DFT results

Calculations on a neutral As vacancy defect (site 1 of 3) in Al6PAs5 (P-4m2) (periodic cell with 48 atoms) with revTPSS (remark: doubtful) yield a total magnetic moment per cell of 1 μB.
With HSE, we obtain for a (10-10)-oriented surface of TaWN (P31m) (18.0 Å thick layer) a vacuum work function of 4.3 eV.
Calculations on a Pb-on-Ag substitution in SrAg2GaGe (I4mm) (on 1 of 10 sublattice sites) with HSE yield a N(E) within ~0.4 eV of EF of 0.308 states/eV per atom.
With HSE06@PBE, we obtain for Sn3S4Se2 (C2/m) a theoretical band gap of 1.5 eV.